Simulation summary

1. Hf4Nb2In3C3 in C2/c: r²SCAN volume 16.9 Å³/atom
2. TlRa2SbO6 in Fm-3m: r²SCAN field gradient Vzz (Tl) 0.00 ×10²¹ V/m², field gradient Vzz (Ra) 0.00 ×10²¹ V/m², field gradient Vzz (Sb) 0.00 ×10²¹ V/m², field gradient Vzz (O) 13.0 ×10²¹ V/m², field gradient's asymmetry (O) 0.00, quadrupole coupling size (O) 8.05 MHz
3. MgV(CO3)2 in R-3: r²SCAN+U electron density of states mass 6.5 m_e, effective density of conduction states at 300 K 4.2e+20 per cm³, distance to the next conduction band of its spin 0.06 eV, hole mass 42 m_e, hole density of states mass 20 m_e, effective density of valence states at 300 K 2.2e+21 per cm³
4. Li3Sc3HfS8 in R-3m: r²SCAN volume 19.2 Å³/atom